Calculated properties

| crystal | case | method | remark | result |
|---|---|---|---|---|
| amorphous multicomponent oxide with In, Ga and Zn cations in a mole ratio of 3:1:1 | O atom (neighbours Zn at 1.93 Å (which has 4 O), In at 2.08 Å (5 O), In at 2.09 Å (5 O)), defect-free, quenched sample 8, 1 eV broadening, energy scale calibrated to ZnO's measured peak | r²SCAN with half a core hole | such values missed their lab check; a learned potential made the glass | O K-edge XANES onset energy at σ = 0.25 Mb 531.14 eV; O K-edge XAS centroid (528–548 eV) 538.63 eV; energy position of peak 1 of 3 in the O K-edge X-ray absorption near-edge structure 534.0 eV; position of the 2nd of 3 oxygen K-edge absorption peaks 540.2 eV; energy of the 3rd of 3 peaks in the O K-edge XAS spectrum 545.6 eV |
| bare Ta(110) | surface Ta atom (bonded to H and 10 Ta; level with the adsorbate-free surface's top heavy atom; one of 2 alike) beside reacted C2H4 (split into C2H2 (on Ta) and 2 × H (on Ta)), coverage 0.81 per nm² | RPBE ΔSCF on r²SCAN+rVV10 geometries | other products may be lower | Ta 4f7/2 binding energy (referenced to the Fermi level, calibrated to one measured line) 21.90 eV; Ta 4f7/2 core-level shift with respect to the substrate line 0.33 eV |
| Zn-doped Ge (Fd-3m, 3.4×10²⁰ cm⁻³, 0.781 at.% substitutional Zn) | periodic array of neutral dopants, at the undoped r2SCAN lattice, no spin-orbit coupling, conduction band edge taken at L | TASK on r²SCAN geometries | not checked against measurements; the mass is rough, as the band is strongly mixed | relative band velocity at EF (doped/undoped, with the dopant-array band-folding correction) 0.94 |
| bare Si(100), with buckled dimers (p(2×2)) | band of the rock of CH3 bonded to N (mixed with the rock of CH3 bonded to C; the lower in wavenumber of 2 such; 7 modes per cell) at the reacting site after the step Hf(NEtMe)4 → Hf(NEtMe)3* + NEtMe*, 1.2 nm² cell | PBEsol | not checked against measurements; the product may have lower forms | infrared band strength per cell for out-of-plane polarisation 5.8 km/mol |
| β-silicon nitride | Hf–vacancy complex (Hf_Si–V_N), charge -2, spin 1/2, on the N site with 3 Si at a mean 1.74 Å, about Cs symmetry, nucleus: Si with 4 N at 1.68 to 1.76 Å, 3.06 Å from the atom with the most spin | r²SCAN on HSE06 geometries | the isotropic part lacks core polarization | ²⁹Si Fermi contact term -8.30 MHz; anisotropic ²⁹Si hyperfine constant b (A∥ = a + 2b) -2.79 MHz |
| migration of the O atom deeper into RuAl at its Al-terminated (100) surface | the most weakly bound atom of an adsorbed layer of 9.8 O atoms/nm² (7 per cell), with the others left on the surface, from its most stable site on the surface to that up to 2.15 Å deep | r²SCAN+rVV10 + harmonic transition-state theory on rescaled rev-vdW-DF2 geometries and vibrations | not checked against measurements; the layer reconstructs the surface, and other reconstructions may be lower; a whole plane shifted sideways, so it may depend on the slab's size; rough, as the saddle is mainly a motion of other atoms; the saddle leads to a state with another adatom moved | log₁₀ k (T = 200 °C, k in s⁻¹) 0.4; log₁₀ k (T = 300 °C, k in s⁻¹) 2.6; log₁₀ k (T = 400 °C, k in s⁻¹) 4.1 |
| baddeleyite (zirconia) | substitutional Cl impurity at the O site, on the O site with 3 Zr neighbours at a mean 2.09 Å, net spin 0 μB at charge +1 and 1 μB at charge 0 | HSE06 + one-dimensional multiphonon theory | from an extrapolated curve; near or past the s-wave limit, so it only shows fast capture; such values missed their lab check badly, and real capture can be far faster | electron capture cross section by direct multiphonon emission at 300 K for the defect in charge state +1 3.9e-13 cm²; electron capture cross section by direct multiphonon emission at 150 K for the defect in charge state +1 7.3e-13 cm²; electron capture cross section by direct multiphonon emission at 450 K for the defect in charge state +1 2.8e-13 cm²; electron trapping coefficient at 300 K via direct multiphonon emission, trap charge state +1 prior to capture 2.6e-06 cm³/s; Eσ for electron capture near 300 K, initial charge state q = +1 -0.02 eV |
| non-crystalline InGaZnO4 formed by cooling at 3 kelvin per picosecond | O atom (bonded to 3 In and 1 Ga; 2.79 Å from the defect) at an O vacancy (charge 0; the missing O was bonded to 2 In and 1 Ga; nearest metals In at 1.4 Å, In at 2.3 Å, Ga at 2.4 Å, In at 3.1 Å and Zn at 3.2 Å) | LAK on r²SCAN geometries | such values missed their lab check; a learned potential made the glass | C_Q(¹⁷O) 3.89 MHz |